DFT results

| Formula | Space group | Method | Remark | Magnetic moment per atom [μB per atom] |
|---|---|---|---|---|
| N2SThZr | #156 | DFT (r2SCAN) | - | 0.00 |
| Rh2Sb2Sr | #139 | r2SCAN+rVV10 | the magnetic order is undecided | 0.19 |
| CuGeInS4 | #82 | r2SCAN+rVV10 | - | 0.00 |
| Ac2Hg2TlGa5 | P-4m2 | DFT (r2SCAN) | - | 0.00 |
| MoTe4W | #187 | HSE06+D3 | - | 0.00 |
| 2H-I2Pb | #164 | DFT (r2SCAN) | - | 0.00 |
| LaRh2Ge7 | Cmmm | DFT (r2SCAN) | - | 0.00 |
| Al6LiSc | #225 | DFT (r2SCAN) | - | 0.00 |
| Fe2Li3O5 | #12 | r2SCAN+U | - | 0.00 |
| Bi4Ca3Sr | #221 | DFT (r2SCAN) | - | 0.00 |
| AlH2O5RbS | #40 | DFT (r2SCAN) | - | 0.00 |
| MnP-type PdGe | Pnma | DFT (r2SCAN) | - | 0.00 |
| H3Na4 | #166 | r2SCAN+rVV10 | - | 0.00 |
| 4H-CdI2 | P63mc | HSE06+D3 | - | 0.00 |
| AuNa2Sb | #194 | r2SCAN+rVV10 | - | 0.00 |
| MgNiO2 | #227 | r2SCAN+U | - | 0.50 |
| AlNaO6SrW | #216 | r2SCAN+rVV10 | - | 0.00 |
| Fe3Sb4U3 | #220 | DFT (r2SCAN) | - | 0.00 |
| HgK2Sn | #63 | r2SCAN+rVV10 | - | 0.00 |
| Tl4Al3Ge3O12Cl | P63 | DFT (r2SCAN) | - | 0.00 |
| As2Ru2Yb | #139 | DFT (r2SCAN) | - | 0.00 |
| InAlSiO4 | P63 | r2SCANh | - | 0.00 |
| CaCdIn6 | Fm-3m | DFT (r2SCAN) | - | 0.00 |
| Tl2HgS2 | C2/m | DFT (r2SCAN) | - | 0.00 |
| Ga2Th | #141 | r2SCAN+rVV10 | - | 0.00 |
| Ni2PSn | #62 | DFT (r2SCAN) | - | 0.00 |
| Cs2HgO2 | I4/mmm | r2SCAN+rVV10 | - | 0.00 |
| Al2Mg6Pd | #189 | DFT (PBE) | - | 0.00 |
| cubic O3Re | - | DFT (r2SCAN) | - | 0.00 |
| CCsNb2Se2 | #123 | r2SCAN+rVV10 | the magnetic order is undecided | 0.00 |
| CuGaK2P2 | #51 | r2SCAN+rVV10 | - | 0.00 |
| ZrTi4C2N3 | R-3m | DFT (PBEsol) | - | 0.00 |